Calculated properties

O vacancy decorated with 2 H atoms near the amorphous Al₂O₃/amorphous InGaZnO₄ interface (distance from interface 1 into the amorphous Al₂O₃: 0.6 Å) was studied in TASK (remark: one site in one model; shallow levels aren't counted; the passivant doesn't stay bonded at the defect), where its stable charge state at the VBM of amorphous InGaZnO₄ equals 4 e and its equilibrium charge state at EF = EC in a-InGaZnO₄ equals 2 e. nitrogen substituting for oxygen near the interface of amorphous SiO₂ on amorphous InGaZnO₄, model 2 (distance from interface 1 into the amorphous SiO₂: 1.8 Å) was studied in HISS (remark: one site in one model; shallow levels aren't counted), where its stable charge state at the VBM of amorphous InGaZnO₄ equals 2 e and its equilibrium charge state at EF = EC in a-InGaZnO₄ equals -1 e. Within HISS, O vacancy decorated with 2 F atoms near the amorphous HfO₂/amorphous InGaZnO₄ interface (distance from interface 1 into the amorphous HfO₂: 0.0 Å) (remark: one site in one model; shallow levels aren't counted; includes a wider rearrangement of the stack) is found to have a stable charge state at the VBM of amorphous InGaZnO₄ of 2 e and an equilibrium charge state at EF = EC in a-InGaZnO₄ of 0.00 e.